| crystal | case | method | remark | pre-kick N-Si surface-attachment bond length [Å] | mean N-H bond length within the group (before the kick) [Å] | Σq_Bader of the group before the kick [e] | atoms-in-molecules (AIM) charge on the kicked N before the impulse [e] | average QTAIM charge of the Si atoms directly bonded to it before the impulse [e] |
|---|---|---|---|---|---|---|---|---|
| rearranged form of amorphous Si3N4 with NH2 and NH | recoil ejection of NH2 from the surface, kick along the outward normal to the group NH2 as a whole, which has 1 N-Si bond to the surface and whose N lies 0.75 Å below the highest atom, 1.16 nm² cell at 0 K | r²SCAN | a learned potential made the glass | 1.69 | 1.01 | -0.75 | -1.63 | 3.06 |